MgCu<sub>4</sub>P<sub>2</sub> (P4<sub>2</sub>/mnm)
functional: HSE06
electronic density of states near the Fermi level (within about 0.4 eV): 0.092 states/eV per atom

BaAu<sub>2</sub>GaAl (Cmme), Pt-on-Au substitution (5-fold site), 1 in every 12 substituted
functional: r2SCAN
electronic density of states near the Fermi level (within about 0.4 eV): 0.529 states/eV per atom